amorphous Ge₁₉Te₄₇Se₃₄ by r2SCAN+rVV10 (remark: a learned potential made the glass; this method failed its lab check; its conductivities tend to be low) → Allen-Feldman thermal conductivity (100 K) 0.122 W/(m K), Allen-Feldman thermal conductivity (150 K) 0.127 W/(m K), Allen-Feldman thermal conductivity (200 K) 0.129 W/(m K), Allen-Feldman thermal conductivity (250 K) 0.130 W/(m K), Allen-Feldman thermal conductivity (400 K) 0.131 W/(m K), Allen-Feldman thermal conductivity (500 K) 0.131 W/(m K)
amorphous (Bi₂O₃)₀.₂₈₂(GeO₂)₀.₀₆₄(TeO₂)₀.₆₅₄ by r2SCAN+rVV10 (remark: a learned potential made the glass; this method failed its lab check; its conductivities tend to be low) → Allen-Feldman thermal conductivity (100 K) 0.278 W/(m K), Allen-Feldman thermal conductivity (150 K) 0.351 W/(m K), Allen-Feldman thermal conductivity (200 K) 0.402 W/(m K), Allen-Feldman thermal conductivity (250 K) 0.438 W/(m K), Allen-Feldman thermal conductivity (400 K) 0.497 W/(m K), Allen-Feldman thermal conductivity (500 K) 0.515 W/(m K)
amorphous Hf₀.₈₃Lu₀.₁₇O₀.₇₆₆N₀.₇₆₆ by r2SCAN+rVV10 (remark: a learned potential made the glass; this method failed its lab check; its conductivities tend to be low) → Allen-Feldman thermal conductivity (600 K) 0.950 W/(m K)
amorphous Ag₁₅Sb₃₅Se₅₀ by r2SCAN+rVV10 (remark: a learned potential made the glass; this method failed its lab check; its conductivities tend to be low) → Allen-Feldman thermal conductivity (600 K) 0.185 W/(m K)
amorphous (ZnO)₀.₇₅₆(HfO₂)₀.₂₀₇(Ga₂O₃)₀.₀₃₆ by r2SCAN+rVV10 (remark: a learned potential made the glass; this method failed its lab check; its conductivities tend to be low) → Allen-Feldman thermal conductivity (100 K) 0.416 W/(m K), Allen-Feldman thermal conductivity (150 K) 0.537 W/(m K), Allen-Feldman thermal conductivity (200 K) 0.621 W/(m K), Allen-Feldman thermal conductivity (250 K) 0.679 W/(m K), Allen-Feldman thermal conductivity (400 K) 0.768 W/(m K), Allen-Feldman thermal conductivity (500 K) 0.795 W/(m K)
amorphous Ge72Si15Bi13 oxide by r2SCAN+rVV10 (remark: a learned potential made the glass; the cells have voids; this method failed its lab check; its conductivities tend to be low) → Allen-Feldman thermal conductivity (100 K) 0.309 W/(m K), Allen-Feldman thermal conductivity (150 K) 0.387 W/(m K), Allen-Feldman thermal conductivity (200 K) 0.434 W/(m K), Allen-Feldman thermal conductivity (250 K) 0.467 W/(m K), Allen-Feldman thermal conductivity (400 K) 0.522 W/(m K), Allen-Feldman thermal conductivity (500 K) 0.541 W/(m K)
amorphous Al61Si23Y16 oxide by r2SCAN+rVV10 (remark: a learned potential made the glass; this method failed its lab check; its conductivities tend to be low) → Allen-Feldman thermal conductivity (600 K) 1.25 W/(m K)
amorphous Al₀.₇₃Hf₀.₂₇O₀.₇₀₂N₀.₆₂₂ by r2SCAN+rVV10 (remark: a learned potential made the glass; this method failed its lab check; its conductivities tend to be low) → Allen-Feldman thermal conductivity (100 K) 0.365 W/(m K), Allen-Feldman thermal conductivity (150 K) 0.572 W/(m K), Allen-Feldman thermal conductivity (200 K) 0.739 W/(m K), Allen-Feldman thermal conductivity (250 K) 0.867 W/(m K), Allen-Feldman thermal conductivity (400 K) 1.09 W/(m K), Allen-Feldman thermal conductivity (500 K) 1.16 W/(m K)
amorphous (In₂O₃)₀.₃₆₂(ZnO)₀.₄₆₂(Ga₂O₃)₀.₁₇₇ by r2SCAN+rVV10 (remark: a learned potential made the glass; this method failed its lab check; its conductivities tend to be low) → Allen-Feldman thermal conductivity (100 K) 0.452 W/(m K), Allen-Feldman thermal conductivity (150 K) 0.586 W/(m K), Allen-Feldman thermal conductivity (200 K) 0.677 W/(m K), Allen-Feldman thermal conductivity (250 K) 0.739 W/(m K), Allen-Feldman thermal conductivity (400 K) 0.832 W/(m K), Allen-Feldman thermal conductivity (500 K) 0.859 W/(m K)
amorphous Si₅₀Te₅₀ (at.%) by r2SCAN+rVV10 (remark: a learned potential made the glass; this method failed its lab check; its conductivities tend to be low) → Allen-Feldman thermal conductivity (100 K) 0.123 W/(m K), Allen-Feldman thermal conductivity (150 K) 0.134 W/(m K), Allen-Feldman thermal conductivity (200 K) 0.140 W/(m K), Allen-Feldman thermal conductivity (250 K) 0.143 W/(m K), Allen-Feldman thermal conductivity (400 K) 0.147 W/(m K), Allen-Feldman thermal conductivity (500 K) 0.149 W/(m K)
amorphous Si₀.₆₄Al₀.₃₆O₀.₆₄₂N₀.₇₈₅ by r2SCAN+rVV10 (remark: a learned potential made the glass; this method failed its lab check; its conductivities tend to be low) → Allen-Feldman thermal conductivity (600 K) 1.63 W/(m K)
amorphous Ge₃₅Te₆₅ by r2SCAN+rVV10 (remark: a learned potential made the glass; this method failed its lab check; its conductivities tend to be low) → Allen-Feldman thermal conductivity (600 K) 0.142 W/(m K)
amorphous (In₂O₃)₀.₇₇(WO₃)₀.₂₃ by r2SCAN+rVV10 (remark: a learned potential made the glass; this method failed its lab check; its conductivities tend to be low) → Allen-Feldman thermal conductivity (600 K) 0.839 W/(m K)
amorphous (HfO₂)₀.₇₅₃(Lu₂O₃)₀.₁₇₆(TiO₂)₀.₀₇₁ by r2SCAN+rVV10 (remark: a learned potential made the glass; this method failed its lab check; its conductivities tend to be low) → Allen-Feldman thermal conductivity (600 K) 0.938 W/(m K)
amorphous Ta75La25 oxide by r2SCAN+rVV10 (remark: a learned potential made the glass; this method failed its lab check; its conductivities tend to be low) → Allen-Feldman thermal conductivity (100 K) 0.365 W/(m K), Allen-Feldman thermal conductivity (150 K) 0.487 W/(m K), Allen-Feldman thermal conductivity (200 K) 0.577 W/(m K), Allen-Feldman thermal conductivity (250 K) 0.642 W/(m K), Allen-Feldman thermal conductivity (400 K) 0.750 W/(m K), Allen-Feldman thermal conductivity (500 K) 0.785 W/(m K)
amorphous Al₀.₉₂Hf₀.₀₈O₀.₆₁₆N₀.₆₁₆ by r2SCAN+rVV10 (remark: a learned potential made the glass; this method failed its lab check; its conductivities tend to be low) → Allen-Feldman thermal conductivity (100 K) 0.468 W/(m K), Allen-Feldman thermal conductivity (150 K) 0.768 W/(m K), Allen-Feldman thermal conductivity (200 K) 1.00 W/(m K), Allen-Feldman thermal conductivity (250 K) 1.18 W/(m K), Allen-Feldman thermal conductivity (400 K) 1.47 W/(m K), Allen-Feldman thermal conductivity (500 K) 1.56 W/(m K)
amorphous Si94Y6 oxynitride with 35% N by r2SCAN+rVV10 (remark: a learned potential made the glass; this method failed its lab check; its conductivities tend to be low) → Allen-Feldman thermal conductivity (100 K) 0.431 W/(m K), Allen-Feldman thermal conductivity (150 K) 0.648 W/(m K), Allen-Feldman thermal conductivity (200 K) 0.809 W/(m K), Allen-Feldman thermal conductivity (250 K) 0.928 W/(m K), Allen-Feldman thermal conductivity (400 K) 1.14 W/(m K), Allen-Feldman thermal conductivity (500 K) 1.22 W/(m K)
amorphous (In₂O₃)₀.₅₅(GeO₂)₀.₄₅ by r2SCAN+rVV10 (remark: a learned potential made the glass; this method failed its lab check; its conductivities tend to be low) → Allen-Feldman thermal conductivity (600 K) 0.802 W/(m K)
amorphous Ge₄₄Sb₂₄Se₃₂ by r2SCAN+rVV10 (remark: a learned potential made the glass; this method failed its lab check; its conductivities tend to be low) → Allen-Feldman thermal conductivity (600 K) 0.195 W/(m K)
amorphous Ta63Hf37 oxide by r2SCAN+rVV10 (remark: a learned potential made the glass; this method failed its lab check; its conductivities tend to be low) → Allen-Feldman thermal conductivity (600 K) 0.840 W/(m K)
amorphous (Al₂O₃)₀.₆₆₇(MgO)₀.₂₃₃(ZrO₂)₀.₁ by r2SCAN+rVV10 (remark: a learned potential made the glass; this method failed its lab check; its conductivities tend to be low) → Allen-Feldman thermal conductivity (100 K) 0.545 W/(m K), Allen-Feldman thermal conductivity (150 K) 0.864 W/(m K), Allen-Feldman thermal conductivity (200 K) 1.11 W/(m K), Allen-Feldman thermal conductivity (250 K) 1.29 W/(m K), Allen-Feldman thermal conductivity (400 K) 1.59 W/(m K), Allen-Feldman thermal conductivity (500 K) 1.69 W/(m K)
amorphous Si₅₀N₃₅H₁₅ (mass density 2.273 g cm⁻³) by r2SCAN+rVV10 (remark: a learned potential made the glass; this method failed its lab check; its conductivities tend to be low) → Allen-Feldman thermal conductivity (100 K) 0.364 W/(m K), Allen-Feldman thermal conductivity (150 K) 0.528 W/(m K), Allen-Feldman thermal conductivity (200 K) 0.639 W/(m K), Allen-Feldman thermal conductivity (250 K) 0.715 W/(m K), Allen-Feldman thermal conductivity (400 K) 0.839 W/(m K), Allen-Feldman thermal conductivity (500 K) 0.879 W/(m K)
amorphous Si₄₄C₅₆ (at.%, mass density 2.352 g cm⁻³) by r2SCAN+rVV10 (remark: a learned potential made the glass; this method failed its lab check; its conductivities tend to be low) → Allen-Feldman thermal conductivity (100 K) 0.443 W/(m K), Allen-Feldman thermal conductivity (150 K) 0.698 W/(m K), Allen-Feldman thermal conductivity (200 K) 0.877 W/(m K), Allen-Feldman thermal conductivity (250 K) 0.999 W/(m K), Allen-Feldman thermal conductivity (400 K) 1.18 W/(m K), Allen-Feldman thermal conductivity (500 K) 1.24 W/(m K)
amorphous Si47Te53 by r2SCAN+rVV10 (remark: a learned potential made the glass; this method failed its lab check; its conductivities tend to be low) → Allen-Feldman thermal conductivity (100 K) 0.123 W/(m K), Allen-Feldman thermal conductivity (150 K) 0.133 W/(m K), Allen-Feldman thermal conductivity (200 K) 0.139 W/(m K), Allen-Feldman thermal conductivity (250 K) 0.142 W/(m K), Allen-Feldman thermal conductivity (400 K) 0.146 W/(m K), Allen-Feldman thermal conductivity (500 K) 0.147 W/(m K)
amorphous (ZnO)₀.₇₈₇(SiO₂)₀.₁₄₉(In₂O₃)₀.₀₆₄ by r2SCAN+rVV10 (remark: a learned potential made the glass; this method failed its lab check; its conductivities tend to be low) → Allen-Feldman thermal conductivity (600 K) 0.791 W/(m K)
amorphous (Ta₂O₅)₀.₆(Nb₂O₅)₀.₂₃(La₂O₃)₀.₁₇ by r2SCAN+rVV10 (remark: a learned potential made the glass; this method failed its lab check; its conductivities tend to be low) → Allen-Feldman thermal conductivity (100 K) 0.350 W/(m K), Allen-Feldman thermal conductivity (150 K) 0.466 W/(m K), Allen-Feldman thermal conductivity (200 K) 0.548 W/(m K), Allen-Feldman thermal conductivity (250 K) 0.608 W/(m K), Allen-Feldman thermal conductivity (400 K) 0.711 W/(m K), Allen-Feldman thermal conductivity (500 K) 0.746 W/(m K)
a-Y0.65Zr0.19Hf0.1Ta0.06O1.7 by r2SCAN+rVV10 (remark: a learned potential made the glass; this method failed its lab check; its conductivities tend to be low) → Allen-Feldman thermal conductivity (600 K) 1.04 W/(m K)
amorphous Ge₄₃Te₁₇Se₄₀ by r2SCAN+rVV10 (remark: a learned potential made the glass; this method failed its lab check; its conductivities tend to be low) → Allen-Feldman thermal conductivity (100 K) 0.146 W/(m K), Allen-Feldman thermal conductivity (150 K) 0.155 W/(m K), Allen-Feldman thermal conductivity (200 K) 0.159 W/(m K), Allen-Feldman thermal conductivity (250 K) 0.161 W/(m K), Allen-Feldman thermal conductivity (400 K) 0.163 W/(m K), Allen-Feldman thermal conductivity (500 K) 0.163 W/(m K)
amorphous Ge₂₄Si₂₆Te₂₆Se₂₄ by r2SCAN+rVV10 (remark: a learned potential made the glass; this method failed its lab check; its conductivities tend to be low) → Allen-Feldman thermal conductivity (600 K) 0.155 W/(m K)
amorphous Ti30Nb26Ta24Hf20 oxide by r2SCAN+rVV10 (remark: a learned potential made the glass; this method failed its lab check; its conductivities tend to be low) → Allen-Feldman thermal conductivity (100 K) 0.385 W/(m K), Allen-Feldman thermal conductivity (150 K) 0.537 W/(m K), Allen-Feldman thermal conductivity (200 K) 0.648 W/(m K), Allen-Feldman thermal conductivity (250 K) 0.730 W/(m K), Allen-Feldman thermal conductivity (400 K) 0.869 W/(m K), Allen-Feldman thermal conductivity (500 K) 0.914 W/(m K)
amorphous (SnO₂)₀.₅₄(Ga₂O₃)₀.₂₅₅(In₂O₃)₀.₂₀₄ by r2SCAN+rVV10 (remark: a learned potential made the glass; this method failed its lab check; its conductivities tend to be low) → Allen-Feldman thermal conductivity (100 K) 0.438 W/(m K), Allen-Feldman thermal conductivity (150 K) 0.581 W/(m K), Allen-Feldman thermal conductivity (200 K) 0.681 W/(m K), Allen-Feldman thermal conductivity (250 K) 0.751 W/(m K), Allen-Feldman thermal conductivity (400 K) 0.861 W/(m K), Allen-Feldman thermal conductivity (500 K) 0.894 W/(m K)
amorphous (Al₂O₃)₀.₃₃₃(SiO₂)₀.₆₆₇ by r2SCAN+rVV10 (remark: a learned potential made the glass; this method failed its lab check; its conductivities tend to be low) → Allen-Feldman thermal conductivity (100 K) 0.463 W/(m K), Allen-Feldman thermal conductivity (150 K) 0.673 W/(m K), Allen-Feldman thermal conductivity (200 K) 0.824 W/(m K), Allen-Feldman thermal conductivity (250 K) 0.934 W/(m K), Allen-Feldman thermal conductivity (400 K) 1.12 W/(m K), Allen-Feldman thermal conductivity (500 K) 1.19 W/(m K)